We ran r2SCAN meta-GGA on Cr2GeC (Pmmn) and found that its formation energy is 0.08 eV per atom.